formula  space group  functional  width of the photon-energy range with hyperbolic dispersion [eV]  ⟨ε2^inter⟩ (800–2500 nm)
intermetallic Mg2AgSn  P4/mmm, no. 123  r2SCAN  0.00  36